## Rb2YTe3O12 [R-3m]
r²SCAN results
plasma frequency: 1.05 eV
rms Fermi velocity: 1.46 ×10⁵ m/s
resistivity times mean free path: 66.2 ×10⁻¹⁶ Ω m²
lowest plasma frequency: 0.79 eV
highest plasma frequency: 1.44 eV
resistivity times mean free path along best axis: 36.9 ×10⁻¹⁶ Ω m²

## CdAl4O7 [C2/c]
r²SCAN results
bulk modulus: 140 GPa

## Eu(SH)Br [P63mc]
r2SCAN+rVV10 results
nearest neighbours (H–S): 1.34 Å
nearest neighbours (Eu–S): 2.89 Å
nearest neighbours (H–Br): 3.05 Å

## SrLa3Mn3CrO12 [R3]
r2SCAN+U results
mean Bader basin volume (Sr): 15.3 Å³
mean Bader basin volume (La): 17.2 Å³
mean Bader basin volume (Mn): 7.0 Å³
mean Bader basin volume (Cr): 7.3 Å³
mean Bader basin volume (O): 11.6 Å³

## BaCrWO6 [C2]
r2SCAN+U results
volume: 14.5 Å³/atom

## Co2Zn [C2/m]
r²SCAN results
site moments (Zn): -0.05 μB

## HfZr2TaN4 [P2/m]
r²SCAN results
volume: 11.5 Å³/atom

## CsCr2SnO8 [C2/m]
r²SCAN results
Curie temperature: 52 K
mean field temperature: 129 K
Curie Weiss temperature: 129 K
magnon bandwidth: 234 meV